First-principles data

[r2SCAN meta-GGA] Sr(AgxRh1−x)2Ge2 (x = 0.75) in I4/mmm, random-alloy phase: mean nearest neighbour distances (Ag–Ge) = 2.66 Å, mean nearest neighbour distances (Rh–Ge) = 2.48 Å
[DD-RSH-CAM] Cd2BeO3 in Cmc2_1, H_i: transition level above valence band (+1/0) = 3.07 eV, transition level below conduction band (+1/0) = 0.03 eV
[DD-RSH-CAM] Cd4ZnSe5 in R3m, interstitial H: transition level above valence band (+1/-1) = 1.84 eV, transition level below conduction band (+1/-1) = 0.24 eV
[HSE06 hybrid DFT] 4H-SiC in P63mc, S on C's site next to S on C's site (remark: S_C–S_C(+4) may not be converged; shallow levels aren't counted): highest stable charge = 4 e